Crystal, Space group, Case, Theory, Remark, Surface energy [J/m²], lab value
monoclinic platinum diarsenide, "C2/m, monoclinic", "(001) face, 5.5 Å film", DFT (PBEsol), -, 0.41, -
orthorhombic PtRu3, "Imm2, orthorhombic", "(100) face, 4.1 Å film", MACE-MPA-0 (machine-learned potential), -, 2.73, -
tetragonal magnesium tungsten oxide, "I4_1/amd, tetragonal", "(110) face, 4.8 Å film", SCAN, doubtful: it includes the strain energy of another functional's geometry, 0.70, -
monoclinic NiCoSi2, "P2_1, monoclinic", "(001) face, 8.8 Å film", revPBE, doubtful: it includes the strain energy of another functional's geometry, 1.20, -
W, Im-3m, "(111) surface, 10.9 Å film", MACE-MPA-0 (machine-learned potential), -, 3.99, W (Im-3m): mean surface energy = 3 J/m²
D019 Ti3Ga, P63/mmc, "(0001) surface, 11.5 Å film", PET-OMAD-S (machine-learned potential), -, 1.88, -
orthorhombic palladium diselenide, "Pbca, orthorhombic", "(100) face, 9.5 Å film", DFT (PBE), -, 0.22, -
wurtzite CuCl, P63mc, "(11-20) surface, 5.7 Å film", MACE-MPA-0 (machine-learned potential), -, -0.06, -
tetragonal Al4CuTi, "P4/nmm, tetragonal", "(100) face, 8.0 Å film", DFT (PBE), -, 0.58, -
C11b tungsten disilicide, -, "(001) face, 15.7 Å film", DFT (PBE), -, 2.50, -
tetragonal TaHfB2, "P4/mmm, tetragonal", "(110) face, 4.7 Å film", DFT (PBEsol), -, 2.45, -
InGaN2, P3m1, "(11-20) surface, 6.6 Å film", DFT (LDA), -, 1.58, -